Computed values

Crystal & Symmetry & Functional & Result \\
\hline
ZnAu$_{6}$Pd$_{5}$ & Cmmm & r²SCAN & unscreened plasma energy of free electrons 5.94 eV; least unscreened plasma energy over polarisations 5.18 eV; plasmonic quality −ε1/ε2 at 633 nm 0.48; sunlight absorbed by an opaque piece 34 %; daylight through a 10 nm film 30 %; width of hyperbolic range 0.00 eV \\
Ga$_{5}$InAg$_{6}$ & C2/m & r²SCAN & unscreened plasma energy of free electrons 8.12 eV; least unscreened plasma energy over polarisations 7.12 eV; lowest plasmon 10.28 eV; plasmonic quality −ε1/ε2 at 633 nm 1.5; sunlight absorbed by an opaque piece 18 %; daylight through a 10 nm film 20 % \\
Y$_{3}$LaSe$_{4}$ & Pm$\bar{3}$m & r2SCAN+rVV10 & unscreened plasma energy of free electrons 6.01 eV; lowest plasmon 2.73 eV; width of clear window above plasmon 0.00 eV; plasmonic quality −ε1/ε2 at 633 nm 1.7; sunlight absorbed by an opaque piece 33 %; daylight through a 10 nm film 75 % \\
WTi$_{3}$ & P2$_{1}$/m & r²SCAN & unscreened plasma energy of free electrons 3.96 eV; least unscreened plasma energy over polarisations 3.02 eV; lowest plasmon 14.70 eV; sunlight absorbed by an opaque piece 40 %; daylight through a 10 nm film 23 %; width of hyperbolic range 0.00 eV \\
HfZr2NbN4 & P2/m & r²SCAN & unscreened plasma energy of free electrons 7.23 eV; least unscreened plasma energy over polarisations 6.17 eV; lowest plasmon 3.51 eV; width of clear window above plasmon 0.00 eV; plasmonic quality −ε1/ε2 at 633 nm 3.1; sunlight absorbed by an opaque piece 16 % \\
AgCuCa$_{4}$N$_{2}$ & Amm2 & r²SCAN & unscreened plasma energy of free electrons 2.12 eV; least unscreened plasma energy over polarisations 0.36 eV; lowest plasmon 11.03 eV; sunlight absorbed by an opaque piece 54 %; daylight through a 10 nm film 40 %; width of hyperbolic range 0.71 eV \\
BiGaAu$_{6}$Ba$_{2}$ & C2/m & r²SCAN & unscreened plasma energy of free electrons 3.63 eV; least unscreened plasma energy over polarisations 2.30 eV; lowest plasmon 9.27 eV; plasmonic quality −ε1/ε2 at 633 nm 0.49; sunlight absorbed by an opaque piece 38 %; daylight through a 10 nm film 33 % \\
Sn$_{4}$PdIr$_{3}$ & P2/m & r²SCAN & unscreened plasma energy of free electrons 5.97 eV; least unscreened plasma energy over polarisations 4.48 eV; lowest plasmon 15.91 eV; plasmonic quality −ε1/ε2 at 633 nm 0.45; sunlight absorbed by an opaque piece 39 %; daylight through a 10 nm film 32 % \\